{"compound": "Mg2Cd2S3Se", "space_group": "Cmmm", "method": "PBEsol", "D(E) averaged from about 0.4 eV below to about 0.4 eV above E_F [states/eV per atom]": 0.117}